First-principles data

[DFT (r2SCAN)] Sc5Au in C2/m: enthalpy of formation = -0.25 eV per atom